{"compound": "Si", "space_group": "Fd3̄m, cubic", "system": "ordered alloy with Sb substituting for 1 of 16 Si atoms, neutral Si15Sb cell of symmetry F-43m, in tension along [111], other stresses relaxed", "method": "RPBE", "true stress at 1% tensile strain [GPa]": 1.26, "true stress at 2.5% tensile strain [GPa]": 3.16, "true stress at 5% tensile strain [GPa]": 6.32, "true stress at 7.5% tensile strain [GPa]": 9.40, "true stress at 10% tensile strain [GPa]": 11.9, "true stress at 12.5% tensile strain [GPa]": 13.4}
{"compound": "Mo", "space_group": "Im-3m", "system": "in tension along [110], other stresses relaxed", "method": "DFT (PBEsol)", "true stress at 1% tensile strain [GPa]": 3.02, "true stress at 2.5% tensile strain [GPa]": 7.36, "true stress at 5% tensile strain [GPa]": 14.2, "true stress at 7.5% tensile strain [GPa]": 20.3, "true stress at 10% tensile strain [GPa]": 25.3, "true stress at 12.5% tensile strain [GPa]": 29.4}